formula & theory & remark & log₁₀(k1/s⁻¹), forward step, per site with θ = 1 for each adsorbed reactant, T = 200 °C & log₁₀(k1/s⁻¹), forward step, per site with θ = 1 for each adsorbed reactant, T = 300 °C & log₁₀(k1/s⁻¹), forward step, per site with θ = 1 for each adsorbed reactant, T = 400 °C & log10 of the reverse reaction rate per site in s⁻¹ at unit coverages and 300 °C \\
\hline
reaction CH3C(C)C(CH2)O* + O* → CH3C(C)C(CH)O* + OH* on the Ru(0001) surface & harmonic transition-state theory on rev-vdW-DF2 & this method missed its lab check on barriers & -5.4 & -2.1 & 0.1 & 2.9 \\